Calculated properties

## Ba3HfTi2O9 (space group Pmm2), +1.6% uniaxial strain along [010], other dimensions held
r2SCAN meta-GGA results
mean distance to the nearest neighbour: 2.132 Å
shortest distance from O to its first shell of neighbours: 1.831 Å
longest distance from O to its first shell of neighbours: 2.139 Å

## Ga$_2$Se$_3$ (gallium(III) selenide) (space group R$\bar{3}$m)
DFT-LDA results
density of states within about 0.2 eV of the Fermi level: 0.199 states/eV per atom

## bismuth aluminum sulfide BiAlS$_3$ (space group R3c), at a pressure of 1 GPa
DFT-LDA results
volume: 20 Å³/atom

## CdZn5S4Se2 (space group P3m1), +1.6% uniaxial strain along [1-100]
Stillinger-Weber (force field) results
energy relative to the unstrained cell: 1.587 meV/atom
uniaxial stress, positive in tension: 1.494 GPa

## tantalum niobium carbide TaNbC$_2$ (space group R$\bar{3}$m), ε$_{biax}$ = +2.4% in the (0001) plane
GGA-PBEsol results
lattice constant a: 3.218 Å
lattice constant c: 15.14 Å
density: 10.92 g/cm³
mean distance to the nearest neighbour: 2.242 Å
shortest distance from Nb to its first shell of neighbours: 2.255 Å
longest distance from Nb to its first shell of neighbours: 2.255 Å

## Cd5S4Se (space group R3m)
mBJ results
theoretical band gap: 2.1 eV

## sodium barium chromium oxide NaBaCrO$_3$ (space group Cmce)
PBE+U results
lattice constant a: 5.840 Å
lattice constant b: 11.28 Å
lattice constant c: 13.09 Å

## CuCo (space group P-6m2)
GGA-PBEsol results
density of states within about 0.2 eV of the Fermi level: 1.045 states/eV per atom
mean Fermi velocity: 3.105 10⁵ m/s
spin polarisation near the Fermi level: -66.82 %
largest spin moment on one atom: 1.595 μB

## Bi2Se (space group I41/amd), +1.5% uniaxial strain along [001]
GGA-PBEsol results
remark: doubtful
density of states within about 0.2 eV of the Fermi level: 0.423 states/eV per atom

## zinc gallium aluminum oxide Zn$_3$GaAlO$_6$ (space group R3m), uniaxial ε_[0001] = +3%, ε$_⊥$ = 0
GGA-PBEsol results
hole mass (harmonic mean over directions): 1.032 m_e
energy relative to the unstrained cell: 8.372 meV/atom
uniaxial stress, positive in tension: 8.418 GPa

## AlC$_4$SiZr$_6$ (space group P$\bar{6}$m2)
GGA-PBE results
volume: 16 Å³/atom

## WMoP2I2 (space group P-6m2)
PBE+D3(BJ) results
lattice constant a: 3.327 Å
lattice constant c: 12.17 Å
density: 8.475 g/cm³
mean distance to the nearest neighbour: 2.611 Å
shortest distance from Mo to its first shell of neighbours: 2.426 Å
longest distance from Mo to its first shell of neighbours: 2.426 Å

## CrMn2Ni3P3 (space group Amm2)
GGA-PBEsol results
formation energy: -0.6 eV/atom

## Sc4Al3N7 (space group Cm)
GGA-PBEsol results
theoretical band gap: 0.6 eV

## SSeSn$_2$, sheet, with the lattice vectors of Ge$_2$SSe
GGA-PBEsol results
mean distance to the nearest neighbour: 2.651 Å
height between the outermost atoms: 3.294 Å
mean distance from the Sn site to its first shell of neighbours: 2.776 Å

## Pt-Ag-In compound Pt$_6$AgIn (space group P4/mmm)
MACE-MPA-0 (machine-learned potential) results
lowest optical phonon at the zone centre (negative if imaginary): 64.30 cm⁻¹